Computed values

When TiIrRh2 (space group P4/mmm) is calculated with WC (remark: doubtful: it includes the strain energy of another functional's geometry), the TiIr3–TiRh3 mixing energy (Pm-3m endmembers as reference) is -2.407 meV/atom.
When Ti2IrRh5 (space group I4/mmm) is calculated with RPA@r2SCAN, the TiIr3–TiRh3 mixing energy (Pm-3m endmembers as reference) is -15.83 meV/atom.